Calculated properties

We ran r2SCAN on Nb<sub>Sc</sub> in Sc<sub>2</sub>Mn<sub>2</sub>CSi<sub>2</sub> (I4/mmm) (1 in 10) (remark: doubtful: the cells may be in different spin or electronic states, so their differences needn't come from the stated change) and found that its substitution energy is 0.27 eV.

When Sb<sub>Mo</sub> (11-fold site) in Mo<sub>3</sub>Al<sub>8</sub> (C2/m) (1 in 9) is calculated with r2SCAN, the substitution energy is 3.62 eV.

When v<sub>Tl</sub><sup>0</sup> in AgTlI<sub>2</sub> (I4/mcm) (32-atom cell, from the pure elements) is calculated with HSE06 (remark: doubtful: it includes the strain energy of another functional's geometry), the defect formation enthalpy ΔH<sub>f</sub> is 1.98 eV.

We ran HSE06 on Ir4CoRu4 (Imm2) (remark: doubtful: it includes the strain energy of another functional's geometry) and found that its enthalpy of mixing ΔH<sub>mix</sub> from the I4/mmm end members Ir<sub>4</sub>Co<sub>5</sub> and Ir<sub>4</sub>Ru<sub>5</sub> is 114.6 meV/atom.

When Pt<sub>2</sub>ZnGa<sub>2</sub> (P-3m1) is calculated with PBEsol, the electronic density of states near the Fermi level (within about 0.4 eV) is 0.310 states/eV per atom.

We ran PBEsol+DMFT on Ti<sub>Si</sub> in gupeiite (triiron silicide) (1 in 8) and found that its maximum long-time d-shell magnetic moment in the paramagnetic phase is 2.374 μ_B and its largest instantaneous d-shell moment m<sub>inst</sub> is 2.628 μ_B.

We ran optB88-vdW on a (100) thin film of Fe<sub>10</sub>Si (about 10 Å thick, with Co for the outermost Fe) and found that its electronic density of states near the Fermi level (within about 0.2 eV) is 0.905 states/eV per atom, its spin polarisation of the electronic states near the Fermi level is -17.17 % and its maximum site-projected spin moment is 2.808 μ_B.

When Sc<sub>3</sub>Pt<sub>2</sub>Al (Immm) is calculated with r2SCAN, the electronic density of states near the Fermi level (within about 0.2 eV) is 0.614 states/eV per atom.